With HSE06+D3(BJ), we obtain for orthorhombic C5H6IN3O2 (No. 19) (at 0.5 GPa) an electron band mass of 5.65 mₑ. With HISS, we obtain for Co3Pt4Cu5 (P3m1) (+1.5% uniaxial strain along [11-20], other dimensions held) an average DOS within approximately ±0.4 eV of the Fermi level of 0.298 states/eV per atom, a spin polarisation in the vicinity of the Fermi level of 3.04 % and a largest atomic spin magnetic moment of 2.430 μ_B. With PET-OMat-S (machine-learned potential), we obtain for tetragonal Li2Sn2Y (No. 129) an incompressibility of 43 GPa. Calculations on triclinic GeLi2Te3 (No. 1) with MACE-MPA-0 (machine-learned potential) yield an E_f of -0.5 eV/atom. With DFT (r2SCAN), we obtain for orthorhombic CoIrLa (No. 74) (at 10 GPa) an average DOS within approximately ±0.2 eV of the Fermi level of 0.824 states/eV per atom. Calculations on CY2 electride (No. 166) (+1.8% shear strain between [0001] and [11-20]) with DFT (r2SCAN) yield a mean distance to the closest neighbouring atom of 2.485 angstrom, a min. Y–1NN distance of 2.485 angstrom and a longest Y–neighbour distance in the first coordination sphere of 2.490 angstrom. Calculations on monoclinic AsGeSc4Te2 (No. 10) with PBEsol+SOC yield an average DOS within approximately ±0.2 eV of the Fermi level of 0.348 states/eV per atom. With DFT-PBEsol, we obtain for rhombohedral RhSe2Tl (No. 166) (on the lattice of KRhSe2) an incompressibility of 56 GPa. Calculations on Os3O6Br5Cl (Fmm2) (+2% uniaxial strain along [100]) with rev-vdW-DF2 yield an average volume per atom of 21 A^3/atom. Calculations on trigonal C4Ge2Si3Sn3 (No. 156) (at 2 GPa) with hybrid DFT (HSE06) yield a computed E_gap of 0.0 eV. With PBEsol+D3, we obtain for trigonal GaHSiSr (No. 156) (+2.4% biaxial strain in the (10-10) plane, other dimensions held) an energy relative to the unstrained structure of 8.032 meV/atom and a mean in-plane stress σ∥ (positive = tensile) of 2.823 GPa. Calculations on orthorhombic AgAu4Cd2In6Y4Zn (No. 44) with DFT-PBEsol yield an E_f of -0.5 eV/atom. With DFT (r2SCAN), we obtain for monoclinic AgSr2Tl (No. 11) an average DOS within approximately ±0.2 eV of the Fermi level of 0.737 states/eV per atom, a Voigt–Reuss–Hill shear modulus of 6.61 GPa, a Hill Young's modulus EH of 18.37 GPa, a polycrystalline Poisson's ratio ν (Hill average) of 0.389, a longitudinal wave speed cL in a polycrystal of 2.477 km s⁻¹ and a transverse acoustic velocity vT in polycrystalline form of 1.057 km s⁻¹. With DFT (r2SCAN), we obtain for WO3 (P6322) a computed lowest direct bandgap of 1.706 eV. Experimentally, WO3 (P21/c) has a smallest direct gap of 3.5 eV (direct optical gap, photoelectrochemical). With DFT-PBEsol, we obtain for a nanosheet of Se3Sn4Te (+0.75% biaxial strain in its plane) (remark: doubtful) a mh* (harmonic average over directions) of 0.083 mₑ. With PET-OMAD-S (machine-learned potential), we obtain for MgPd3Cu2 (P-3m1) (+4.5% biaxial strain in the (10-10) plane, other dimensions held) an energy relative to the unstrained structure of 50.06 meV/atom and a mean in-plane stress σ∥ (positive = tensile) of 11.60 GPa.